formula & space group & system & theory & remark & result \\
\hline
CF adsorbed on Si0.5Ge0.5(100)-(2×1), with one H on each dimer atom & - & coverage 0.82 per nm², reacted: CHF (with H from the surface, on Ge and Si) & RPBE-D3//r²SCAN+rVV10 & not checked against measurements; one random arrangement of the alloy & reactive adsorption energy from the gas (negative if exothermic) -3.69 eV \\
amorphous In-Ga oxide (In:Ga = 2:1) & - & O atom (bonded to 2 In and 1 Ga; to 3 In and 1 Ga without the defect; 2.21 Å from the defect) at an O vacancy (charge +2; the missing O was bonded to 3 In and 1 Ga; nearest metals Ga at 2.1 Å, In at 2.4 Å, In at 2.6 Å, Ga at 3.2 Å and In at 3.3 Å) & LAK on r²SCAN geometries & such values missed their lab check; a learned potential made the glass; the sign means little, as η is near 1 & ¹⁷O quadrupolar coupling constant C_Q 3.40 MHz \\
zinc-blende ZnSe & - & B replacing Se & r²SCAN with HSE06 band edges & - & upper limit of the stable charge-state range 1 e; q$_{min}$ (lowest stable charge state) -2 e \\
m-hafnium oxide & - & O interstitial neighboring Si replacing Hf, charge -1, spin 1/2, about C1 symmetry, nucleus: Hf with 8 O at 2.06 to 2.37 Å, 2.16 Å from the atom with the most spin & DD-PBE0 on HSE06 geometries & this charge is never the stable one; the isotropic part lacks core polarization & ¹⁷⁷Hf isotropic hyperfine parameter a$_{iso}$ -18.0 MHz; dipolar ¹⁷⁷Hf hyperfine coupling constant T (A∥ = a$_{iso}$ + 2T) -0.54 MHz \\
6-atom Ti nucleus on a Cu(111) substrate & - & most stable structure located, not reacted with the substrate & RPBE & the same calculation in r2SCAN+rVV10 missed its lab check; a larger cell may hold a lower, longer shape; the program warned about an electronic state; its magnetic state differs between methods & per-atom dissociation energy of the supported cluster into isolated adatoms 0.86 eV; E_(N−1) + E$_{1}$ − E$_{N}$ (adsorbed clusters and isolated adatom) 1.15 eV; ΔE per atom relative to bulk metal 1.00 eV; mean adsorption energy per atom relative to free atoms (positive = exothermic) 3.81 eV; energy to split into supported clusters of 4 and 2 atoms 1.44 eV; energy to split into supported clusters of 3 and 3 atoms 0.99 eV \\
tungsten diarsenide & C2/m & relaxed using the r2SCAN functional, b the shortest axis and a the longest & LAK + Boltzmann transport with a constant mean free path & not checked against measurements & three-axis average of the transverse orbital MR at a field-mean free path product of 100 T nm 1.3 %; three-axis average of the transverse orbital MR at a field-mean free path product of 1000 T nm 46 %; longitudinal orbital MR (three-axis average, field × mean free path = 100 T nm) 0.70 %; longitudinal orbital MR (three-axis average, field × mean free path = 1000 T nm) 21 % \\
amorphous Ta$_{2}$O$_{5}$ with 4.7 OH/nm² & - & reaction C2H3O2* + H2 → AcOH + H* at a full inhibitor layer of acetic acid (bound by AcOH + OH* → C2H3O2* + H2O; 3.9 per nm²), cell footprint 1.27 nm², gas pressure set to 10 Pa & transition-state theory on r²SCAN+rVV10 & this method missed its lab check on layers' densities and losses; one patch of a glass that a learned potential made; the reference surface relaxed to a lower form; the slab has a lower form & log10 of the probability of reaction per gas-surface collision at 250 °C -17.2 \\
monolayer In$_{2}$Se$_{3}$ with the α-In$_{2}$Se$_{3}$-type structure & - & in a form with sixfold metals and the middle anion moved towards a lower metal, on the polar form's lattice & r2SCAN & not checked against measurements & energy relative to the polar phase 53.05 meV per 5-atom cell \\
bare Si(001)-2×1 & - & band of the Si-Si stretch of SiH bonded to two Cl and Si (mixed with the motion of the slab's own bonds; symmetric Si-Cl stretch of Cl bonded to Si; one mode per cell) at the reacting site after the step SiH2Cl2(g) → SiHCl2* + H* (at the two atoms of one dimer (bare Si and bare Si)), 2.4 nm² surface cell & rev-vdW-DF2 & the product may have lower forms & mean bond length ⟨r⟩ of the stretching bonds 2.329 angstrom \\
sapphire (alumina) & - & Y replacing Al, spin-polarized, total moment 1 μB at charge state +1 and 0 μB at charge state 0 & DD-r²SCAN & such values missed their lab check & E$_{rel}$ (q = +1, from the q = 0 geometry) 1.45 eV; Huang–Rhys S of the final charge state +1 after a vertical transition at the geometry of charge state 0 25; effective vibrational quantum ħΩ at charge +1 along the generalized coordinate Q between charge states +1 and 0 49 meV; E$_{rel}$ (q = 0, from the q = +1 geometry) 1.91 eV; Huang–Rhys S of the final charge state 0 after a vertical transition at the geometry of charge state +1 31; effective vibrational quantum ħΩ at charge 0 along the generalized coordinate Q between charge states +1 and 0 55 meV \\
gaseous trifluoroacetic acid (CF3COOH) & - & F atom (bonded to C; one of 3 alike), isolated molecule & r²SCAN+rVV10 & - & r(F-C) 1.34 angstrom \\
aqueous [RuO2F2(OH)]⁻ & - & trigonal bipyramidal, triplet & ωB97M-V/SMD//B3LYP-D4 with 12 explicit outer waters & - & sum of IAO charges on the outer-shell water molecules -0.11 e \\
ZnEt2 adsorbed on Ir(111), with a quarter layer of O in fcc hollows (2×2) & - & coverage 0.98 per nm², reacted: split into ZnC2H5 (on Ir) and C2H5 (on Ir), 1 Zn-C bond opened & vdW-DF2 & - & shortest adsorbate–surface C–Ir distance 2.20 angstrom \\
cubic aluminum arsenide & - & interstitial K atom & HSE06 & a lower state may be missing; this method missed its lab check & upper limit of the stable charge-state range 1 e; q$_{min}$ (lowest stable charge state) 0.00 e \\
ScPd & Pm-3m & averaged over orientations, single crystal with fully diffuse surfaces & PBEsol + a Boltzmann size-effect model & not checked against measurements; its bulk resistivity comes from a calculation that missed its lab check & film resistivity ρ at t = 5 nm, T = 295 K 19.4 uOhm cm; film resistivity ρ at t = 10 nm, T = 295 K 15.4 uOhm cm; film resistivity ρ at t = 20 nm, T = 295 K 13.4 uOhm cm; film resistivity ρ at t = 50 nm, T = 295 K 12.3 uOhm cm \\
reaction AlH3(N(CH3)3)* → AlH2(N(CH3)3)* + H* on Al/Ni-terminated NiAl(110) precovered with 2.4 acac per nm² & - & 1.64 nm² cell, acac: acetylacetonate & rev-vdW-DF2 & this method missed its lab check on clean surfaces' barriers; the clean surface's cell may differ in width & transition-state energy relative to that on the clean surface, both referenced to the gas phase 0.30 eV \\